{"compound": "an isolated pair of neutral Ar and Au atoms", "system": "lowest electronic state found, relative to the separate atoms", "method": "scalar-relativistic CCSD(T)", "remark": "not checked against measurements", "interaction energy ΔE_int at 1.6 Å [eV]": 12.18, "interaction energy ΔE_int at 1.8 Å [eV]": 5.280, "interaction energy ΔE_int at 2 Å [eV]": 2.343, "interaction energy ΔE_int at 2.2 Å [eV]": 1.096, "interaction energy ΔE_int at 2.4 Å [eV]": 0.543, "interaction energy ΔE_int at 2.6 Å [eV]": 0.273}
{"compound": "polar orthorhombic HfO₂ with Si substituting for 6.25% of the cations", "system": "(001) thin film, in-plane biaxial strain -1%, one Hf₃₀Si₂O₆₄ quasirandom supercell, homogeneous ferroelectric switching with the path passing through the tetragonal polymorph", "method": "r2SCAN+rVV10", "remark": "the tetragonal structure is distorted", "transition-state cell volume normalised by the number of cation sites [Å^3]": 32.58, "theoretical VBM–CBM gap (at the transition state) [eV]": 4.90}
{"compound": "first transition state (TS1) in the aqueous reaction of F⁻ with Si(OH)₃-OSiH₃ (SiO₂ model cluster, Si-O scission)", "system": "4 further explicit waters, etchant at 1 mol/L, associative path; at this point: Si-F forms", "method": "ωB97M-V/SMD//B3LYP-D4", "Wiberg bond order (WBO) of the silicon–oxygen bond to the leaving group": 0.64, "IAO atomic charge at the Si centre [e]": 1.90, "intrinsic atomic orbital (IAO) charge of the departing oxygen [e]": -1.03, "Wiberg bond order (WBO) of the forming silicon–fluorine bond": 0.23}
{"compound": "aqueous cleavage of the Si-O bond of Si(OSiH3)2(SiH3)-OSiH3 (a cluster model of silicon's native oxide) by acid hydrolysis with H3O⁺", "system": "associative pathway, 3 additional explicit waters, etchant concentration 1 mol/L", "method": "LC-ωPBE-D3(BJ)/SMD//B3LYP-D4", "remark": "this method missed its lab check; in ωB97M-V/SMD it lies below a neighboring minimum, so is no barrier from that side; probably too high, as the hydronium must stay beside the bond", "G_rel of the Si–O bond-forming, H-transfer transition state TS1 (25 °C, zero at separated reactants) [kJ/mol]": 89.0}
{"compound": "bare TiN(100)", "system": "reaction Hthd → C11H19O2* + H* (by C-H scission, with the H going to the surface's N; Hthd = 2,2,6,6-tetramethyl-3,5-heptanedione (enol)), 1.78 nm² cell, gas at 10 Pa", "method": "transition-state theory on rev-vdW-DF2//r2SCAN+rVV10", "remark": "this method missed its lab check on sticking probabilities; the product can fall back, so it assumes a further step that takes 1 s; with estimated vibrations", "log10 of the net turnover frequency in s⁻¹ at 150 °C, neglecting competing reactions": -21.6, "log10 of the net turnover frequency in s⁻¹ at 250 °C, neglecting competing reactions": -17.2, "log10 of the net turnover frequency in s⁻¹ at 350 °C, neglecting competing reactions": -15.3, "log10 of the net turnover frequency in s⁻¹ at 450 °C, neglecting competing reactions": -15.1}
{"compound": "beta-Si₃N₄", "space_group": "P6₃/m", "system": "antisite nitrogen on the silicon sublattice, charge state 0, total spin 1/2, approximate point group C1", "method": "r2SCAN on HSE06 geometries", "integrated spin density summed over all N sites [electrons]": 0.92, "integrated spin density summed over all Si sites [electrons]": 0.08}
{"compound": "gas-phase reaction WF6 + H2 → WHF5 + HF", "method": "ωB97M-V//PBE0-D3(BJ)", "remark": "not checked against measurements", "ΔH‡ (298 K), one step, relative to separated reactants [kJ/mol]": 186.6, "ΔG^‡ at 298 K, 1 bar for one step, referenced to isolated reactants [kJ/mol]": 216, "ΔG^‡ at 500 K, 1 bar for one step, referenced to isolated reactants [kJ/mol]": 237, "ΔG^‡ at 700 K, 1 bar for one step, referenced to isolated reactants [kJ/mol]": 260}
{"compound": "aqueous conversion of [WF6(H2O)] (capped trigonal prismatic, singlet) to [WF6(H2O)2] (square antiprismatic, singlet)", "system": "water in the balanced reaction taken as liquid", "method": "ωB97M-V/SMD//B3LYP-D4 with 12 explicit outer waters and a learned potential's vibrations", "remark": "not checked against measurements; unsure by about 10 kJ/mol; a species often fell apart among outer waters", "standard Gibbs energy difference (products − reactants) at 25 °C [kJ/mol]": 3.0}
{"compound": "ionizing electron–Ge(SH)₂ collision in the gas phase that yields the Ge(SH) cation, a neutral SH fragment and 2 free electrons", "method": "PBE0-D3(BJ)//ωB97X-D3(BJ)", "remark": "not checked against measurements", "Eth (thermochemical, 0 K) [eV]": 10.66}
{"compound": "gaseous TeO2Br2", "system": "name: dibromodioxotellurium", "method": "ωB97X-D3(BJ)", "center-to-ligand Te-O separation [Å]": 1.764, "center-to-ligand Te-Br separation [Å]": 2.431, "Br–Te–Br angle [deg]": 100, "Br–Te–O angle [deg]": 108, "O–Te–O angle [deg]": 123}
{"compound": "amorphous Ga2O3", "system": "O atom (bonded to 3 Ga; 3.51 Å from the defect) at interstitial H (charge -1; as a hydroxyl; nearest metals Ga at 2.4 Å, Ga at 2.4 Å, Ga at 2.8 Å, Ga at 3.2 Å and Ga at 3.4 Å)", "method": "LAK on r2SCAN geometries", "remark": "such values missed their lab check; a learned potential made the glass; metals trap two of the electrons, and in HSE06 such forms are almost never as stable as charge +1; includes a lasting rearrangement of the glass", "C_Q(¹⁷O) [MHz]": 3.95}
{"compound": "diamond-cubic Ge", "space_group": "Fd-3m", "system": "interstitial vanadium (V, which isn't a vacancy), in the lowest form on its migration path", "method": "DFT-HSE06", "remark": "the same calculation in r2SCAN missed its lab check", "principal value of the isotropic elastic dipole tensor, P, for q = +2 and EF = E_VBM (positive = expansive) [eV]": 6.4}
{"compound": "gaseous ZnMe2(SMe2)", "system": "name: (dimethyl sulfide)dimethylzinc", "method": "B2GP-PLYP-D3(BJ)//ωB97X-D3(BJ)", "remark": "not checked against measurements", "adiabatic ionization energy (AIE) [eV]": 7.65}
{"compound": "InGaZnO4", "space_group": "P2/m", "system": "F on O's site next to N on O's site, with its cations ordered, in its lowest form at each charge", "method": "DFT-HSE06", "remark": "the supercell may bias an open shell's anisotropy; not checked against measurements", "dE_f/dε_∥ ((001) biaxial strain, tension positive, charge state +1, EF = E_VBM) [meV/%]": 50, "slope of defect formation energy vs. tensile strain, uniaxial stress along [100], charge +1, Fermi level at the valence band edge [meV/%]": 10}
{"compound": "vacant O site in amorphous In–Ga–Zn oxide (In:Ga:Zn = 1:3:2)", "system": "averaged over sites", "method": "HSE06 (relaxed in HSE06) + transition-state theory with r2SCAN prefactors", "remark": "a learned potential made the glass; not checked against measurements; in r2SCAN it would probably ionise first at most sites; a larger cell would probably lower r2SCAN's barrier at some sites", "log10 vacancy hopping rate [s⁻¹], lowest-Ea jump, charge 0, 100 °C": -4.2, "log10 vacancy hopping rate [s⁻¹], lowest-Ea jump, charge 0, 250 °C": 0.9, "log10 vacancy hopping rate [s⁻¹], lowest-Ea jump, charge 0, 400 °C": 3.7}
{"compound": "bare Ru(0001)", "system": "bis(ethylcyclopentadienyl)ruthenium adsorbed on a full inhibitor layer of (dimethylamino)trimethylsilane (bound by SiMe3(NMe2) → SiC5H14N* + ½ H2; 1.9 per nm²), 1.57 nm² cell", "method": "transition-state theory on optB88-vdW//r2SCAN+rVV10", "remark": "not checked against measurements; with estimated vibrations", "log10 of the molecular desorption rate constant in s⁻¹ at 150 °C": 9.8, "log10 of the molecular desorption rate constant in s⁻¹ at 250 °C": 11.4, "log10 of the molecular desorption rate constant in s⁻¹ at 350 °C": 12.5}
{"compound": "amorphous TiB₂ with one Ti atom replaced by Ru", "system": "averaged over sites", "method": "RPBE on r2SCAN geometries", "remark": "not checked against measurements; a learned potential made the glass; sites were chosen for an easy hop of the host's atom", "migration barrier into a neighboring Ti vacancy [eV]": 1.59}
{"compound": "reaction 9/2 [Cu(Me-amd)]2(g) + 9 [Al(CH3)2Cl]2(g) → Cu9Al4(s) + 9 Al(Me-amd)Cl2(g) + 5 Al(CH3)3(g) + 21 CH3(g)", "system": "Me-amd: N,N'-dimethylacetamidinate", "method": "ωB97M(2) with measured sublimation enthalpies and rev-vdW-DF2's formation energy of the solid", "remark": "the same calculation in ωB97M-V missed its lab check", "ΔrH(298 K) [eV]": 31.16}
{"compound": "ZrO₂ in the polar orthorhombic Pca2_1 structure with Al replacing 6.25% of the cations and O vacancies on 1.56% (compensating) and 3.12% (uncompensated) of the O sites", "system": "zero stress, single Zr₃₀Al₂O₆₁ SQS, single domain, axis 1 ∥ long axis, axis 3 ∥ P (fluorite reference)", "method": "DFT (LDA)", "remark": "not checked against measurements", "piezoelectric coefficient e33 [C/m2]": -1.32, "piezoelectric coefficient e31 [C/m2]": -0.06, "piezoelectric coefficient e32 [C/m2]": -1.20, "piezoelectric coefficient e15 [C/m2]": 0.03, "piezoelectric coefficient e24 [C/m2]": 1.09}
{"compound": "Cu(111) (clean surface)", "system": "reaction HfI4 → HfI3* + I* at a full inhibitor layer of butanethiol (bound by BuSH → C4H9S* + ½ H2; 6.1 per nm²), less one molecule per cell,, 1.48 nm² periodic slab model", "method": "optB88-vdW//r2SCAN+rVV10", "remark": "not checked against measurements; includes a rearrangement of the surface; the inhibitors move aside, over an unknown barrier; the top may be a constrained point on the way into the layer", "saddle-point energy relative to the isolated reactants [eV]": 0.42, "ETS(inhibited) − ETS(uninhibited), each at its best site [eV]": 2.39}
{"compound": "amorphous Al₂O₃ surface with an OH density of 7.2 nm⁻²", "system": "Mo(CO)6 adsorbed on a full inhibitor layer of butylphosphonic acid (bound by BuPO3H2 + OH* → PC4H10O3* + H2O; 5.4 per nm²), less one molecule per cell,, 1.11 nm² periodic slab model", "method": "HSE06-D3(BJ)//r2SCAN+rVV10", "remark": "not checked against measurements; one patch of a glass that a learned potential made; the reference layer relaxed to a lower form; the slab has a lower form", "energy of molecular adsorption, with negative values meaning bound [eV]": -0.62}
{"compound": "Mo", "space_group": "Im3̄m", "system": "random distribution of P on the Mo sublattice, defect-to-lattice-site ratio 6.0:100", "method": "DFT-PBEsol", "typical spacing from one phosphorus atom to the closest other phosphorus atom [Å]": 3.40, "typical separation of P from its nearest Mo neighbour [Å]": 2.59, "typical spacing from one molybdenum atom to the closest other molybdenum atom [Å]": 2.67}
{"compound": "gaseous tetrakis(tert-butoxo)hafnium (Hf(OtBu)4)", "system": "O atom (bonded to C and Hf; one of 4 alike), gas phase, single molecule", "method": "r2SCAN on r2SCAN+rVV10 geometries", "Bader charge on O in the ground state [e]": -1.25, "net Bader charge of the core-ionized oxygen atom, core-hole charge included [e]": -0.72, "range of initial-state O 1s core-level shifts among like atoms (max − min) [eV]": 0.06}
{"compound": "methylated amorphous SiO₂ with 2.8 Si-CH₃/nm² and 1.4 OH/nm² (model of SiOCH)", "system": "reaction O-H* + MoCl5 → O-MoCl4* + HCl at a full inhibitor layer of (dimethylamino)trimethylsilane (bound by SiMe3(NMe2) + H* → SiC3H9* + C2H7N; 0.7 per nm²), 1.45 nm² periodic slab model", "method": "r2SCAN+rVV10", "remark": "one patch of a glass that a learned potential made; the slab may have a lower form", "H–Cl distance between the reacting atoms in the transition state [Å]": 1.47, "Mo–O distance between the reacting atoms in the transition state [Å]": 2.02, "O–H distance between the reacting atoms in the transition state [Å]": 1.32, "Mo–Cl distance between the reacting atoms in the transition state [Å]": 2.63}